Q: What does PBEsol give for ilmenite-type LiNbO3 (0001) (slab thickness = 4.7 Å)?
A: The surface energy is 0.29 J/m².

Q: What does rev-vdW-DF2 give for a 2D sheet of TaInPI [P3m1] (N = 3 layers) (remark: doubtful)?
A: The work function is 3.49 eV.

Experimentally, HfO2 (monoclinic, P21/c) has a band gap of 5.7 eV.
Task: estimate the rSCAN result for HfO2 [P42/nmc].
Answer: theoretical band gap 5.28 eV

Task: estimate the rev-vdW-DF2 result for a 2D sheet of alpha-GeSe (N = 4 layers) (remark: doubtful).
Answer: cleavage energy 0.45 J/m²